DFT results

Compound	Space group	Theory	Result
Zr$_{4}$RuPt$_{3}$Ge$_{4}$	Pm	PET-OMat-S (machine-learned potential)	shear modulus (Hill average) 73.18 GPa; Young's modulus (Hill average) 191.3 GPa; highest zone-centre vibration of the computed cell 258.4 cm⁻¹; energy of mixing from ZrRuGe and ZrPtGe in the Pnma structure -0.457 meV/atom; Poisson's ratio (Hill average) 0.307; longitudinal speed of sound in a polycrystal 4.942 km/s
FePtNi$_{5}$	R3m	MACE-MPA-0 (machine-learned potential)	shear modulus (Hill average) 85.20 GPa; Young's modulus (Hill average) 224.2 GPa; elastic constant C11 349.2 GPa; elastic constant C12 150.8 GPa; elastic constant C13 119.6 GPa; elastic constant C33 347.2 GPa